First-principles data

Task: estimate the r2SCAN meta-GGA result for L-LiTa3O8.
Answer: modulus of rigidity 71 GPa and elastic modulus 178 GPa

Q: What does r2SCAN meta-GGA give for cesium aluminum oxide (Cs3Al11O18) (space group P-3m1)?
A: The modulus of rigidity is 51 GPa and the elastic modulus is 132 GPa.

Task: estimate the r2SCAN+rVV10 result for BaHgSe2 (space group Pca21).
Answer: modulus of rigidity 14 GPa and elastic modulus 34 GPa

Task: estimate the r2SCAN meta-GGA result for Ta5FeRu6 intermetallic (space group Immm).
Answer: modulus of rigidity 98 GPa and elastic modulus 261 GPa

Task: estimate the r2SCAN meta-GGA result for Cu3Se2S (space group Cmcm).
Answer: modulus of rigidity 24 GPa and elastic modulus 64 GPa

Task: estimate the r2SCAN meta-GGA result for perovskite CaRhO3.
Answer: modulus of rigidity 60 GPa and elastic modulus 156 GPa

Task: estimate the r2SCAN+rVV10 result for K24Hg4BiAsTe10 (space group R3m).
Answer: modulus of rigidity 8 GPa and elastic modulus 21 GPa

Task: estimate the r2SCAN+rVV10 result for ordered Sn0.5Ge0.5Te (space group P2_1/m).
Answer: modulus of rigidity 16 GPa and elastic modulus 39 GPa

Q: What does r2SCAN meta-GGA give for NiRh3 intermetallic (space group Pm-3m)?
A: The modulus of rigidity is 130 GPa and the elastic modulus is 333 GPa.

Task: estimate the r2SCAN meta-GGA result for scandium titanium nitride (Sc3Ti3N5) (space group P2_1/c).
Answer: modulus of rigidity 142 GPa and elastic modulus 347 GPa

Q: What does r2SCAN+D3 give for GdAs23Te12Se24 (space group Cm)?
A: The modulus of rigidity is 19 GPa and the elastic modulus is 46 GPa.

Task: estimate the r2SCAN meta-GGA result for barium tantalum oxide (Ba5Ta4O14) (space group C2/m).
Answer: modulus of rigidity 58 GPa and elastic modulus 149 GPa